Task: estimate the a collision-limit estimate on PBE0-D3(BJ) result for the gas-phase reaction SbMe2(OEt) → SbMe2 + OEt (remark: not checked against measurements).
Answer: common logarithm of an upper bound on the high-pressure-limit rate constant in s⁻¹ at 200 °C -10.7, common logarithm of an upper bound on the high-pressure-limit rate constant in s⁻¹ at 300 °C -5.4 and common logarithm of an upper bound on the high-pressure-limit rate constant in s⁻¹ at 400 °C -1.7

Task: estimate the a collision-limit estimate on PBE0-D3(BJ) result for the gas-phase reaction Nb(NH2)5 → Nb(NH2)4 + NH2 (remark: not checked against measurements).
Answer: common logarithm of an upper bound on the high-pressure-limit rate constant in s⁻¹ at 200 °C -10.3, common logarithm of an upper bound on the high-pressure-limit rate constant in s⁻¹ at 300 °C -5.4 and common logarithm of an upper bound on the high-pressure-limit rate constant in s⁻¹ at 400 °C -1.9

Q: What does a collision-limit estimate on CCSD(T)//PBE0-D3(BJ) give for the gas-phase reaction [Ag(NH2)]2 → 2 Ag(NH2) (remark: not checked against measurements)?
A: The common logarithm of an upper bound on the high-pressure-limit rate constant in s⁻¹ at 200 °C is -2.6, the common logarithm of an upper bound on the high-pressure-limit rate constant in s⁻¹ at 300 °C is 1.0 and the common logarithm of an upper bound on the high-pressure-limit rate constant in s⁻¹ at 400 °C is 3.5.

Q: What does a collision-limit estimate on ωB97M(2)//PBE0-D3(BJ) give for the gas-phase reaction NbEtF4 → NbF4 + Et (remark: not checked against measurements)?
A: The common logarithm of an upper bound on the high-pressure-limit rate constant in s⁻¹ at 200 °C is -4.8, the common logarithm of an upper bound on the high-pressure-limit rate constant in s⁻¹ at 300 °C is -0.6 and the common logarithm of an upper bound on the high-pressure-limit rate constant in s⁻¹ at 400 °C is 2.4.

Q: What does a collision-limit estimate on ωB97M(2)//PBE0-D3(BJ) give for the gas-phase reaction Ti(hmds)(OMe)3 → Ti(OMe)3 + hmds (hmds: bis(trimethylsilyl)amido) (remark: not checked against measurements)?
A: The common logarithm of an upper bound on the high-pressure-limit rate constant in s⁻¹ at 200 °C is -19.1, the common logarithm of an upper bound on the high-pressure-limit rate constant in s⁻¹ at 300 °C is -11.7 and the common logarithm of an upper bound on the high-pressure-limit rate constant in s⁻¹ at 400 °C is -6.5.

Q: What does a collision-limit estimate on r²SCAN-D4//PBE0-D3(BJ) give for the gas-phase reaction AlH3(NH2Me) → AlH3 + MeNH2 (remark: not checked against measurements)?
A: The common logarithm of an upper bound on the high-pressure-limit rate constant in s⁻¹ at 200 °C is 2.5, the common logarithm of an upper bound on the high-pressure-limit rate constant in s⁻¹ at 300 °C is 5.0 and the common logarithm of an upper bound on the high-pressure-limit rate constant in s⁻¹ at 400 °C is 6.8.

Task: estimate the a collision-limit estimate on ωB97M-V//PBE0-D3(BJ) result for the gas-phase reaction CuH → Cu + H (remark: not checked against measurements).
Answer: common logarithm of an upper bound on the high-pressure-limit rate constant in s⁻¹ at 200 °C -15.2, common logarithm of an upper bound on the high-pressure-limit rate constant in s⁻¹ at 300 °C -9.9 and common logarithm of an upper bound on the high-pressure-limit rate constant in s⁻¹ at 400 °C -6.2

Task: estimate the a collision-limit estimate on r²SCAN-D4//PBE0-D3(BJ) result for the gas-phase reaction AsEtCl2 → AsCl2 + Et (remark: not checked against measurements).
Answer: common logarithm of an upper bound on the high-pressure-limit rate constant in s⁻¹ at 200 °C -5.5, common logarithm of an upper bound on the high-pressure-limit rate constant in s⁻¹ at 300 °C -1.1 and common logarithm of an upper bound on the high-pressure-limit rate constant in s⁻¹ at 400 °C 2.0

Q: What does a collision-limit estimate on CCSD(T)//PBE0-D3(BJ) give for the gas-phase reaction SiF3Cl → SiF3 + Cl (remark: not checked against measurements)?
A: The common logarithm of an upper bound on the high-pressure-limit rate constant in s⁻¹ at 200 °C is -36.7, the common logarithm of an upper bound on the high-pressure-limit rate constant in s⁻¹ at 300 °C is -27.3 and the common logarithm of an upper bound on the high-pressure-limit rate constant in s⁻¹ at 400 °C is -20.7.

Q: What does a collision-limit estimate on ωB97M(2)//PBE0-D3(BJ) give for the gas-phase reaction AlMe2(SiMe3) → AlMe2 + SiMe3 (remark: not checked against measurements)?
A: The common logarithm of an upper bound on the high-pressure-limit rate constant in s⁻¹ at 200 °C is -14.0, the common logarithm of an upper bound on the high-pressure-limit rate constant in s⁻¹ at 300 °C is -8.5 and the common logarithm of an upper bound on the high-pressure-limit rate constant in s⁻¹ at 400 °C is -4.6.

Q: What does a collision-limit estimate on ωB97M(2)//PBE0-D3(BJ) give for the gas-phase reaction Hf(NiPr2)(OMe)3 → Hf(OMe)3 + NiPr2 (remark: not checked against measurements)?
A: The common logarithm of an upper bound on the high-pressure-limit rate constant in s⁻¹ at 200 °C is -20.2, the common logarithm of an upper bound on the high-pressure-limit rate constant in s⁻¹ at 300 °C is -12.8 and the common logarithm of an upper bound on the high-pressure-limit rate constant in s⁻¹ at 400 °C is -7.6.

Q: What does a collision-limit estimate on PBE0-D3(BJ) give for the gas-phase reaction Ni(MeCp)(allyl) → Ni(allyl) + MeCp (remark: not checked against measurements)?
A: The common logarithm of an upper bound on the high-pressure-limit rate constant in s⁻¹ at 200 °C is -18.9, the common logarithm of an upper bound on the high-pressure-limit rate constant in s⁻¹ at 300 °C is -12.0 and the common logarithm of an upper bound on the high-pressure-limit rate constant in s⁻¹ at 400 °C is -7.2.

Q: What does a collision-limit estimate on r²SCAN-D4//PBE0-D3(BJ) give for the gas-phase reaction SiCl2(NH3) → SiCl2 + NH3 (remark: not checked against measurements)?
A: The common logarithm of an upper bound on the high-pressure-limit rate constant in s⁻¹ at 200 °C is 7.1, the common logarithm of an upper bound on the high-pressure-limit rate constant in s⁻¹ at 300 °C is 8.8 and the common logarithm of an upper bound on the high-pressure-limit rate constant in s⁻¹ at 400 °C is 10.0.

Task: estimate the a collision-limit estimate on CCSD(T)//PBE0-D3(BJ) result for the gas-phase reaction Ru(MeCp)(dmpd) → Ru(MeCp) + dmpd (dmpd: 2,4-dimethylpentadienyl) (remark: not checked against measurements).
Answer: common logarithm of an upper bound on the high-pressure-limit rate constant in s⁻¹ at 200 °C -38.0, common logarithm of an upper bound on the high-pressure-limit rate constant in s⁻¹ at 300 °C -27.7 and common logarithm of an upper bound on the high-pressure-limit rate constant in s⁻¹ at 400 °C -20.4

Q: What does a collision-limit estimate on ωB97M(2)//PBE0-D3(BJ) give for the gas-phase reaction YCp2(SH) → YCp2 + SH (remark: not checked against measurements)?
A: The common logarithm of an upper bound on the high-pressure-limit rate constant in s⁻¹ at 200 °C is -28.0, the common logarithm of an upper bound on the high-pressure-limit rate constant in s⁻¹ at 300 °C is -20.1 and the common logarithm of an upper bound on the high-pressure-limit rate constant in s⁻¹ at 400 °C is -14.5.

Q: What does a collision-limit estimate on ωB97M-V//PBE0-D3(BJ) give for the gas-phase reaction ZrF → Zr + F (remark: not checked against measurements; a ground state's spin is unsure; spin-orbit coupling is treated only roughly)?
A: The common logarithm of an upper bound on the high-pressure-limit rate constant in s⁻¹ at 200 °C is -52.6, the common logarithm of an upper bound on the high-pressure-limit rate constant in s⁻¹ at 300 °C is -40.7 and the common logarithm of an upper bound on the high-pressure-limit rate constant in s⁻¹ at 400 °C is -32.4.